compound & case & functional & remark & result \\
\hline
amorphous HfO$_{2}$ surface bearing 6.7 OH groups per nm² & tetrakis(dimethylamido)hafnium adsorbed on a full inhibitor layer of benzotriazole (bound by benzotriazole + OH* → C6H4N3* + H2O; 4.2 per nm²), supercell area 1.19 nm², p$_{gas}$ = 10 Pa & transition-state theory on optB88-vdW//r²SCAN+rVV10 & not checked against measurements; one patch of a glass that a learned potential made; with estimated vibrations & log10 of the equilibrium fractional coverage of the molecular (non-dissociated) precursor state at 250 °C, ignoring its reactions -5.6 \\
bare TiN(100) & reaction [C3H7Cl2Si]* + MoCl5 → Cl* + [C3H7Cl2Si]MoCl4* at a full inhibitor layer of trichloro(propyl)silane (bound by Si(nPr)Cl3 → SiC3H7Cl2* + Cl*; 1.7 per nm²), 1.78 nm² cell & r²SCAN+rVV10 & not checked against measurements; in the adsorbed product the ligand only bridges to the surface & reaction energy from the separated reactants to the adsorbed products -2.97 eV \\
clean W(110) & reaction C8H17S* → C8H17* + S* at a full inhibitor layer of 1-octanethiol (bound by OctSH → C8H17S* + ½ H2; 6.1 per nm²), 1.48 nm² surface unit cell & r²SCAN+rVV10 & this method missed its lab check on layers' densities and losses; the products may lie far above their lowest places & energy change of reaction, with the products still adsorbed 0.29 eV \\
clean Cu(111) & bis(ethylcyclopentadienyl)ruthenium adsorbed on a full inhibitor layer of butyl(dimethylamino)dimethylsilane (bound by SiMe2(nBu)(NMe2) → SiC8H20N* + ½ H2; 1.3 per nm²), less one molecule per cell,, 1.48 nm² surface unit cell & transition-state theory on rev-vdW-DF2//r²SCAN+rVV10 & not checked against measurements; with estimated vibrations & Arrhenius activation energy E$_{a}$,des for desorption of the intact molecule, T = 250 °C 0.83 eV; common logarithm of k$_{des}$ in s⁻¹ for the molecularly adsorbed species leaving intact at 150 °C 8.3; common logarithm of k$_{des}$ in s⁻¹ for the molecularly adsorbed species leaving intact at 250 °C 10.2; common logarithm of k$_{des}$ in s⁻¹ for the molecularly adsorbed species leaving intact at 350 °C 11.5 \\
pristine Si–Co–Si trilayer-terminated CoSi$_{2}$(111) & tetrakis(dimethylamido)hafnium adsorbed on a full inhibitor layer of (dimethylamino)trimethylsilane (bound by SiMe3(NMe2) → SiC5H14N* + H*; 2.7 per nm²), less one molecule per cell,, 1.10 nm² surface unit cell & r²SCAN+rVV10 & - & d$_{min}$(Hf_molecule–H_inhibitor) 3.09 angstrom; Hf height of the precursor above the pristine layer's top heavy atom 0.1 angstrom; net Bader charge on the adsorbed molecule 0.00 e \\
amorphous SiO$_{2}$ surface bearing 4.1 OH groups per nm² & dicarbonyl(methylcyclopentadienyl)(nitrosyl)molybdenum adsorbed on a full inhibitor layer of bis(dimethylamino)dimethylsilane (bound by SiMe2(NMe2)2 + H* → SiC4H12N* + C2H7N; 2.1 per nm²), 1.45 nm² surface unit cell & transition-state theory on optB88-vdW//r²SCAN+rVV10 & not checked against measurements; one patch of a glass that a learned potential made; the slab has a lower form; with estimated vibrations & Arrhenius activation energy E$_{a}$,des for desorption of the intact molecule, T = 250 °C 0.90 eV; common logarithm of k$_{des}$ in s⁻¹ for the molecularly adsorbed species leaving intact at 150 °C 7.2; common logarithm of k$_{des}$ in s⁻¹ for the molecularly adsorbed species leaving intact at 250 °C 9.2; common logarithm of k$_{des}$ in s⁻¹ for the molecularly adsorbed species leaving intact at 350 °C 10.6 \\
bare Ru(0001) & reaction NiCp2 → C10H9Ni* + H* (by C-H scission; NiCp2 = bis(cyclopentadienyl)nickel) at a full inhibitor layer of aniline (bound by aniline → C6H6N* + ½ H2; 1.9 per nm²), 1.57 nm² cell, gas at 10 Pa & transition-state theory on r²SCAN+rVV10 & not checked against measurements; assumes that the H is carried off; from a constrained structure, not a true saddle; the top may be a constrained point on the way into the layer; with estimated vibrations & base-10 logarithm of the per-site net rate in s⁻¹ at 150 °C, assuming no competing reactions 4.3; base-10 logarithm of the per-site net rate in s⁻¹ at 250 °C, assuming no competing reactions 4.2; base-10 logarithm of the per-site net rate in s⁻¹ at 350 °C, assuming no competing reactions 3.6 \\
wurtzite CoO(0001) with 5.7 bridging OH per nm² (a model of cobalt's native oxide) & reaction O-[C3H9Si]* + Ru(EtCp)2 → O-Ru(EtCp)* + [C3H9Si]EtCp (Ru(EtCp)2 = bis(ethylcyclopentadienyl)ruthenium) at a full inhibitor layer of (dimethylamino)trimethylsilane (bound by SiMe3(NMe2) + H* → SiC3H9* + C2H7N; 2.8 per nm²), less one molecule per cell,, 1.40 nm² cell, gas at 10 Pa & transition-state theory on optB88-vdW//r²SCAN+rVV10 & not checked against measurements; a higher saddle may lie on the way; from a constrained structure, not a true saddle; this method nearly closes the oxide's gap; with estimated vibrations & base-10 logarithm of the per-site net rate in s⁻¹ at 150 °C, assuming no competing reactions -34.0; base-10 logarithm of the per-site net rate in s⁻¹ at 250 °C, assuming no competing reactions -27.8; base-10 logarithm of the per-site net rate in s⁻¹ at 350 °C, assuming no competing reactions -23.6 \\
Si(110) slab with one H adsorbed on each Si atom of the top layer & reaction Si3H8 → SiH2(SiH3)* + SiH3* (opening one of the surface's Si-Si bonds), 1.25 nm² surface unit cell & rev-vdW-DF2//r²SCAN+rVV10 & r2SCAN+rVV10 missed its lab check on barriers & barrier height measured from the adsorbed state 2.85 eV; E$_{TS}$ relative to the separated reactants 2.48 eV \\
clean Mo(110) & MoCl5 adsorbed on a full inhibitor layer of benzoic acid (bound by PhCOOH → C7H5O2* + ½ H2; 2.0 per nm²), less one molecule per cell,, supercell area 1.54 nm², p$_{gas}$ = 10 Pa & transition-state theory on optB88-vdW//r²SCAN+rVV10 & not checked against measurements; the adsorbed precursor has a lower state, perhaps behind a barrier; with estimated vibrations & log10 of the equilibrium fractional coverage of the molecular (non-dissociated) precursor state at 400 °C, ignoring its reactions 0.0 \\
a-MoO$_{3}$ with 4.1 OH/nm² (Mo native oxide model) & HfCl4 adsorbed on a full inhibitor layer of ethanol (bound by EtOH + OH* → C2H5O* + H2O; 3.4 per nm²), less one molecule per cell,, 1.46 nm² surface unit cell & ωB97M-V//r²SCAN+rVV10 & not checked against measurements; one patch of a glass that a learned potential made & adsorption energy for molecular (undissociated) adsorption, negative if favorable -1.37 eV \\
hydroxyl-covered wurtzite ZnO(0001) (bridging OH coverage 5.6 nm⁻²) & bis(ethylcyclopentadienyl)ruthenium adsorbed on a full inhibitor layer of aniline (bound by aniline + OH* → C6H6N* + H2O; 4.9 per nm²), 1.44 nm² surface unit cell & transition-state theory on r²SCAN+rVV10 & not checked against measurements; the polar slab has an unscreened field; with estimated vibrations & Arrhenius activation energy E$_{a}$,des for desorption of the intact molecule, T = 250 °C 0.67 eV; base-10 logarithm of the Arrhenius A factor for non-dissociative desorption in s⁻¹ at 250 °C 18.2; common logarithm of k$_{des}$ in s⁻¹ for the molecularly adsorbed species leaving intact at 150 °C 10.3; common logarithm of k$_{des}$ in s⁻¹ for the molecularly adsorbed species leaving intact at 250 °C 11.8; common logarithm of k$_{des}$ in s⁻¹ for the molecularly adsorbed species leaving intact at 350 °C 12.8 \\